Calculated properties

1. antiperovskite PbLa3C: r2SCAN r2SCAN logarithmically averaged phonon energy ħω_log 12.1 meV, λ_L (clean limit, r2SCAN) 88 nm, coherence length ξ of the defect-free superconductor 87 nm, relative spread of the superconducting gap Δ_k across the Fermi surface in r2SCAN 92 %, λ⟨ω²⟩ (r2SCAN) 274 meV²
2. alpha-Bi2Rh: r2SCAN integrated solar absorptance A_sol of an optically flat surface 42 %, localized surface plasmon resonance quality factor −ε_1/ε_2 at 250 nm 0.73, power reflection coefficient at 250 nm 57 %, visible light transmission (VLT) at 10 nm film thickness 14 %, polarised reflectance contrast ΔR at 250 nm 4 points
3. demicheleite-(Cl) (bismuth sulfide chloride) [Pnma]: r2SCAN+rVV10 ρ 5.95 g/cm³, energy relative to the most stable decomposition products -36 meV atom⁻¹, energy of cohesion 3.14 eV atom⁻¹ [experiment: density = 6.04 g/cm³ (298 K, X-ray)]
4. Sb2SeS2 [P3m1]: r2SCAN low-frequency dielectric constant 144.5
5. ZrGeTe [P4/nmm]: r2SCAN net spin moment 0.00 Bohr magnetons per atom
6. CdIn2Se4 [P2/m]: r2SCAN+rVV10 V/N 24.9 Å^3/atom
7. YGe3 [Cmcm]: r2SCAN root-mean-square band velocity at E_F 8.44 10⁵ m/s, plasma frequency anisotropy ω_p,max/ω_p,min 2.25
8. LiBF4 [Cmcm]: r2SCAN, of the electrons alone refractive index n 1.348, n_max − n_min 0.005